Σ11 (332)[1-10] symmetric tilt grain boundary in rock-salt ZrN / r²SCAN + Landauer transport (remark: this method missed its lab check on pure metals' clean boundaries; a lower structure may exist; may not be converged) / specific resistance: 1.47 fΩ m² / average probability of electron reflection: 63.0 % / Landauer conductance per unit area: 0.4290 ×10¹⁵ S/m²
H-terminated GaN(0001) apart from the reaction site, reaction CH3* + H* → CH2* + H2(g) (elimination from an adsorbed fragment; the group's H leaves with the other site's H) at two neighbouring top atoms (Ga-CH3 and Ga-H), H on three top atoms in four, 1.05 nm² cell / RPBE//r²SCAN+rVV10 (remark: not checked against measurements) / activation energy: 2.45 eV / E_a,rev (from adsorbed products): 0.72 eV
reaction Me-amd* → CH3NC(CH2)NCH3* + H* on Ru(10-11), Me-amd: N,N'-dimethylacetamidinate / RPBE//rev-vdW-DF2 / activation energy (E_a) relative to the adsorbed reactant state: 0.82 eV
corundum (Al2O3), substitutional iron impurity at the aluminum site, in its lowest form at each charge / HSE06 (remark: the supercell may bias an open shell's anisotropy; not checked against measurements) / lowest eigenvalue of the elastic dipole tensor in charge state +1, with the Fermi level at the VBM (positive for lattice expansion): -3.1 eV / elastic dipole P_mid (intermediate eigenvalue, positive for outward expansion of the crystal), charge +1, E_F = VBM: -1.2 eV / maximum principal elastic dipole, charge +1, E_F − E_VBM = 0 (positive for expansion): 6.2 eV
AlH2(N(CH3)3)* → AlH(N(CH3)3)* + H* on W(110) / harmonic transition-state theory on r²SCAN+rVV10//rev-vdW-DF2 (remark: the same calculation in rev-vdW-DF2 missed its lab check on barriers) / log10 of the forward rate constant in s⁻¹ at 200 °C: 12.8 / log10 of the forward rate constant in s⁻¹ at 300 °C: 12.9 / log10 of the forward rate constant in s⁻¹ at 400 °C: 13.0 / log₁₀(k_−1/s⁻¹), reverse step, per site with θ = 1 for each reacting adsorbate, T = 300 °C: 10.3
the gas-phase reaction SiCl3(NH2) → SiCl3 + NH2 / r²SCAN-D4//PBE0-D3(BJ) (remark: not checked against measurements) / enthalpy of bond dissociation at 298 K: 427.8 kJ mol⁻¹
CH3CCH(a) → CH3CC(a) + H(a) on the Al-terminated (100) face of RuAl / harmonic transition-state theory on RPBE//rev-vdW-DF2 (remark: the program warned about an electronic state) / log10 of the forward rate constant in s⁻¹ at 200 °C: 2.3 / log10 of the forward rate constant in s⁻¹ at 300 °C: 4.2 / log10 of the forward rate constant in s⁻¹ at 400 °C: 5.6
monoclinic HfO2(001) on amorphous SiO2, O atom (bonded to 2 Si at 1.61 to 1.62 Å with an angle of 129°; 4.8 Å from the defect's centre; 6.1 Å into the amorphous SiO2 from the interface) at interstitial H (charge -1; 5.2 Å into the amorphous SiO2 from the interface) in a stack / r²SCAN ΔSCF on HSE06 geometries (remark: atoms' shifts narrowly missed their lab check; one small model of the interface; includes this model's interface dipole) / O 1s binding energy shift with respect to the average peak position within the monoclinic HfO2 without the defect: 1.14 eV